Relaxed structures from a DFT study of cleavage through a sheet of Fe on Mo sites in the (001) plane of MoSi2 (I4/mmm); C11b structure, 2.44 Fe per nm² or 1 per 4 primitive cells of the plane, neutral cell, cut between atomic planes 1.33 Å apart, with Si outermost on both sides

They can include metastable forms, forms that only their symmetry keeps from distorting, and reference structures, such as a clean host or a free molecule. Many lattices were held, and may come from another functional. Learned potentials proposed many of the starting structures, and made any amorphous part.

A slab (1 Fe, 11 Mo and 24 Si atoms, net moment 2.1 μB), relaxed in r2SCAN with the first 12 atoms held:
36
Lattice="6.4041 0 0 0 6.4041 0 0 0 22.9" pbc="T T F"
Si 1.602 1.601 10.159
Si 4.804 1.601 10.159
Si 1.602 4.803 10.159
Si 4.804 4.803 10.159
Mo 0.001 0 11.446
Mo 3.203 0 11.446
Mo 0.001 3.202 11.446
Mo 3.203 3.202 11.446
Si 1.602 1.601 12.734
Si 4.804 1.601 12.734
Si 1.602 4.803 12.734
Si 4.804 4.803 12.734
Si 3.205 0.002 6.363
Si 6.403 0.002 6.363
Si 3.205 3.2 6.363
Si 6.403 3.2 6.363
Mo 1.602 1.601 7.57
Mo 4.804 1.601 7.573
Mo 1.602 4.803 7.567
Mo 4.804 4.803 7.57
Si 0.002 3.203 8.849
Si 3.202 3.203 8.849
Si 0.002 6.403 8.849
Si 3.202 6.403 8.849
Si 0.025 3.225 14.049
Si 3.18 3.225 14.049
Si 0.025 6.38 14.049
Si 3.18 6.38 14.049
Fe 4.804 1.601 15.042
Mo 1.602 4.803 15.32
Mo 1.602 1.601 15.367
Mo 4.804 4.803 15.367
Si 3.437 0.234 16.528
Si 6.171 0.234 16.528
Si 3.437 2.968 16.528
Si 6.171 2.968 16.528

A periodic cell of the crystal with a sheet of the guest (FeMo11Si24, net moment 1.6 μB), relaxed in r2SCAN with its height free:
{"group": "C2/m", "cell": {"a": 9.057, "b": 9.057, "c": 11.888, "beta": 100.98}, "sites": [["Fe", "2d", 0, 0.5, 0.5], ["Mo", "2c", 0, 0, 0.5], ["Mo", "4f", 0.25, 0.25, 0.5], ["Mo", "4i", 0.1661, 0.5, 0.1674], ["Mo", "4i", 0.1676, 0, 0.1678], ["Mo", "8j", 0.0831, 0.2507, 0.8324], ["Si", "4i", 0.0556, 0, 0.7222], ["Si", "4i", 0.0558, 0.5, 0.723], ["Si", "4i", 0.1105, 0, 0.9426], ["Si", "4i", 0.1109, 0.5, 0.9431], ["Si", "4i", 0.2197, 0.5, 0.3918], ["Si", "4i", 0.2262, 0, 0.3918], ["Si", "8j", 0.027, 0.2533, 0.6081], ["Si", "8j", 0.1392, 0.2498, 0.0569], ["Si", "8j", 0.1945, 0.25, 0.2781]]}
